DFT results

| Crystal | Case | Functional | Remark | Result |
|---|---|---|---|---|
| Ge dangling bond back-bonded to three Ge atoms near the GeO2/Ge(110) interface | 0.8 Å into the Ge from interface 2, total charge 0, reaction: Ge• + H2 → Ge-H + H | r²SCAN+rVV10 | one path at one site in one model; the released atom ends up bonded, not free; not checked against measurements | formation energy of the initial state from the neutral dangling bond and gas-phase H2 0.21 eV; energy of the transition state with respect to the neutral dangling bond plus free H2 1.47 eV; final-state energy relative to the isolated neutral dangling bond and gas-phase H2 0.61 eV |
| N-Si2 dangling bond near the polar GaN/Si3N4 interfaces | 3.3 Å into the amorphous Si3N4 from interface 1, the Ga face, (0001), of GaN against Si3N4, total charge 0, reaction: N• + H2 → N-H + H | HSE06 | one path at one site in one model; not checked against measurements | formation energy of the initial state from the neutral dangling bond and gas-phase H2 0.51 eV; energy of the transition state with respect to the neutral dangling bond plus free H2 0.74 eV; final-state energy relative to the isolated neutral dangling bond and gas-phase H2 -0.06 eV; ΔE of reaction, isolated reactants to isolated products -0.25 eV |